Computed values

perovskite SrTiO3 supercell of 4 formula units with 2 Ti replaced by Ga and 1 O removed, lowest arrangement found, stress-free, space group Amm2, pseudocubic axes a ≤ b ≤ c by DFT-LDA (remark: not checked against measurements; its symmetry isn't settled; omits the quantum motion that keeps real SrTiO3 non-polar; includes local shifts around the defects) -> average polar displacement of Ti along a 0.000 angstrom, average polar displacement of Ti along b 0.000 angstrom, average polar displacement of Ti along c 0.066 angstrom, point-charge polarization with formal ionic charges 6.4 μC/cm²
gas-phase dissociative ionization e⁻ + Si(nPr)Cl2 → Si(nPr)Cl⁺ + Cl + 2 e⁻ by PBE0-D3(BJ)//ωB97X-D3(BJ) (remark: not checked against measurements) -> 0 K thermochemical threshold energy 11.52 eV
splitting of Al(C2H5)2* into Al(C2H5)* and C2H5* on the Al3Ta(110) surface with aluminum as the outermost layer by optB88-vdW//rev-vdW-DF2 (remark: the same calculation in rev-vdW-DF2 missed its lab check; no saddle was found on the path; the top lies below the separated reactants or products) -> energy of the highest point on the proposed path relative to the adsorbed reactant 0.09 eV
fcc Cu(111) slab with one F adsorbate atom per surface supercell, surface area per cell: 89 Å² by LAK + Boltzmann transport (remark: the same calculation in r2SCAN missed its lab check) -> surface diffuseness 1 − p (0 = fully specular) 0.316, resistivity size-effect coefficient per surface, Δρ × t, thick-film limit 3.71 μΩ cm nm, diffuse-scattering cross-section of a single defect 10.0 Å², surface-defect resistivity increase times thickness, referred to the clean surface, per 1 nm⁻² of defects 1.17 μΩ cm nm
CHOH* on Br-precovered Mo(110), 5.3 Br nm⁻², periodic surface cell of 1.12 square nanometres by RPBE//rev-vdW-DF2 (remark: the same calculation in rev-vdW-DF2 missed its lab check on clean surfaces; the layer rearranges into a higher form than its reference, and a lower one may exist; an adsorbed state may be short-lived) -> formation energy taking CH4(g), H2O(g) and H2(g) as reference states 2.38 eV, ΔΔE_ads vs. clean surface (positive = weaker binding) 0.63 eV
gaseous SeMe(SMe)⁻, doublet, anion of: (methanethiolato)(methyl)selenium by ωB97X-D3(BJ) -> Hirshfeld charge on Se -0.34 e, total Hirshfeld charge of the methyl group -0.15 e, Hirshfeld charge on the methanethiolato ligand -0.51 e, spin population (Hirshfeld) of the selenium atom 0.50, methyl Hirshfeld spin population 0.03, Hirshfeld spin population on the methanethiolato ligand 0.47
amorphous Al2O3 with 7.2 OH per nm², carrying the product of Mo(cht)(CO)3 → Mo(cht)(CO)2* + CO, H2 adsorbed, 1.11 nm² cell, gas at 10 Pa by transition-state theory on ωB97M-V//r2SCAN+rVV10 (remark: not checked against measurements; one patch of a glass that a learned potential made; the slab has a lower form) -> log10 of the equilibrium site occupancy (fraction of sites) by the intact molecule at 250 °C, neglecting reactions -7.5
product-side complex on the gas-phase ligand-exchange pathway from Ga(CH3)3 + TiCl4 to Ga(CH3)2Cl + Ti(CH3)Cl3, spin multiplicity 1 by PW6B95-D3(BJ)//ωB97X-D3(BJ) (remark: not checked against measurements) -> enthalpy at 298 K with respect to the infinitely separated reactants -51.1 kJ/mol
*CH2C(O)CHCHC(CC)CC → *CH2C(O)CHCC(CC)CC + *H over Ru(10-11) by r2SCAN+rVV10//rev-vdW-DF2 (remark: the same calculation in rev-vdW-DF2 missed its lab check) -> transition-state energy relative to the adsorbed reactant 0.97 eV
ZnGaInO4 [P2/m], silicon-for-gallium substitution adjacent to a nitrogen-for-oxygen substitution, Ga and Zn ordered in rows, charge +1, spin 1/2, on the O site with 2 Ga and 2 Zn at a mean 2.03 Å, about C1 symmetry, nucleus: Ga with 4 O at 1.86 to 2.15 Å and 1 N at 1.99 Å, 1.99 Å from the atom with the most spin by HSE06 hybrid DFT (remark: the isotropic part lacks core polarization) -> gallium-69 contact hyperfine constant -101 MHz, ⁶⁹Ga anisotropic hyperfine parameter b (A∥ = a + 2b) -1.58 MHz
the reaction Co(Me-amd)2* → Co(Me-amd)* + Me-amd* on Co/Si-terminated CoSi(100), Me-amd: N,N'-dimethylacetamidinate by rev-vdW-DF2 (remark: this method puts whole depositions too far uphill) -> reaction energy relative to isolated adsorbed species, without coadsorbate interactions -0.21 eV
amorphous In-Ga oxide (In:Ga = 1:1), O atom (neighbours Ga at 1.83 Å (which has 4 O), Ga at 1.83 Å (4 O), In at 2.11 Å (6 O)), defect-free, quenched sample 1 by r2SCAN ΔSCF (remark: not checked against measurements; a learned potential made the glass) -> O 1s BE shift vs. mean O BE of the defect-free film 1.05 eV
ZrN [Fm-3m], platinum diffusion via vacancies, replacing nitrogen, with a nitrogen-site vacancy as its partner by PBEsol on r2SCAN geometries (remark: not checked against measurements) -> binding energy of the solute–vacancy pair (positive values mean binding) 0.04 eV
gaseous InBrI, name: bromoiodoindium by CCSD(T)//ωB97X-D3(BJ) (remark: not checked against measurements) -> vertical IE 8.30 eV, IE_ad 7.58 eV, electron affinity (adiabatic) 3.34 eV
solid Mn(CO)5Cl, molecular crystal, space group Pnma, 4 formula units per primitive cell by rev-vdW-DF2 -> d_avg(Mn–Cl) 2.389 angstrom, d_avg(Mn–C) 1.845 angstrom, intermolecular d_min(O···C) 3.10 angstrom, intermolecular d_min(Cl···C) 3.51 angstrom, shortest intermolecular oxygen–oxygen contact distance 3.03 angstrom, intermolecular d_min(Mn···Cl) 4.19 angstrom
SiH2Br adsorbed on Si-terminated NbSi2(10-12) by RPBE//rev-vdW-DF2 (remark: the same calculation in rev-vdW-DF2 missed its lab check; some starts fell apart, so it may be short-lived) -> formation energy taking SiH4(g), HBr(g) and H2(g) as reference states -1.06 eV